Formula & Case & Functional & Remark & Ionization potential (IP) [eV] \\
\hline
InS & sheet, +1.5% uniaxial strain in its plane, at right angles to a shortest lattice vector & rev-vdW-DF2 & - & 6.63 \\
tungsten diselenide & two-dimensional (2D) nanosheet, fixed WS$_{2}$ cell & DFT-PBE & - & 4.95 \\
TiSnF$_{8}$ & two-dimensional (2D) nanosheet, +2% equibiaxial in-plane strain & DFT-PBE & - & 10.70 \\
W$_{2}$S$_{3}$Se & two-dimensional (2D) nanosheet, ε = +3% along the shortest lattice translation, zero transverse strain & DFT-r2SCAN & doubtful & 5.54 \\
Sn2PtS4Se2 & sheet, +0.8% biaxial strain in its plane & DFT-r2SCAN & - & 6.63 \\
PbZrBr$_{6}$ & two-dimensional (2D) nanosheet, +1.5% equibiaxial in-plane strain & rSCAN & - & 7.41 \\
BiSb$_{3}$Te$_{6}$ & two-dimensional (2D) nanosheet & optB88-vdW & - & 5.31 \\
WMoS$_{4}$ & two-dimensional (2D) nanosheet, uniaxially strained by +1.6% along a shortest lattice vector & HSE06@PBE & - & 6.02 \\
CoCl2 & sheet, +0.5% uniaxial strain in its plane, at right angles to a shortest lattice vector & HSEsol & - & 8.15 \\
Sn$_{2}$SSe & two-dimensional (2D) nanosheet & SCAN & - & 4.36 \\
ZrSnS4 & sheet & DFT-PBE & - & 6.60 \\
SnCdO$_{2}$ & two-dimensional (2D) nanosheet & DFT-PBE & doubtful & 3.69 \\
In$_{3}$GaSe$_{3}$S & two-dimensional (2D) nanosheet, +1.5% equibiaxial in-plane strain & DFT-r2SCAN & - & 6.15 \\
PtSSe & sheet, on the lattice of SnSSe & DFT-PBEsol & doubtful & 6.28 \\
thallium gallium telluride & two-dimensional (2D) nanosheet, -1.5% in-plane uniaxial strain perpendicular to the shortest lattice vector & DFT-PBEsol & doubtful & 4.60 \\
Mo2S3Se & sheet, +2% biaxial strain in its plane & SCAN & doubtful & 6.08 \\
SnGeSeTe & two-dimensional (2D) nanosheet, uniaxially strained by +0.8% along a shortest lattice vector & HSE06@PBE & doubtful & 4.00 \\
gallium telluride & two-dimensional (2D) nanosheet & HSE06@PBE & - & 5.67 \\
CuTe$_{2}$Br & two-dimensional (2D) nanosheet & LAK & - & 5.16 \\
BiInSe2Te & sheet & DFT-PBEsol & doubtful & 5.90 \\
WSSe & sheet, +3% biaxial strain in its plane & AM05 & doubtful & 4.96 \\
Cd$_{3}$Pb$_{2}$SiCl$_{18}$ & two-dimensional (2D) nanosheet & PBEsol+D3(BJ) & - & 7.47 \\
Mo$_{3}$SSe$_{3}$Te$_{2}$ & two-dimensional (2D) nanosheet & DFT-PBEsol & doubtful & 5.27 \\
BiSbSeTe$_{2}$ & two-dimensional (2D) nanosheet & DFT-PBEsol & - & 5.14 \\
MnP2GeS6 & sheet & DFT-PBE & - & 5.38 \\
Hf$_{3}$S$_{5}$Se & two-dimensional (2D) nanosheet, +1.5% equibiaxial in-plane strain & DFT-r2SCAN & - & 6.70 \\
GeBi$_{2}$STe$_{3}$ & two-dimensional (2D) nanosheet & LAK & doubtful & 5.28 \\
HfPtSe4 & sheet & HSEsol & - & 6.06 \\
Zr2SnPtS8 & sheet, on the lattice of Zr2SnPtSe8 & DFT-PBE & - & 6.75 \\
Mo4Se7S & sheet, +2% biaxial strain in its plane & HSE06@PBE & doubtful & 5.46 \\
GeSSe & two-dimensional (2D) nanosheet, -3% equibiaxial in-plane strain & DFT-HSE06 & doubtful: the result may owe much to the strain of another method's geometry & 5.76 \\
PbSnCl$_{4}$ & two-dimensional (2D) nanosheet & SCAN & - & 7.14 \\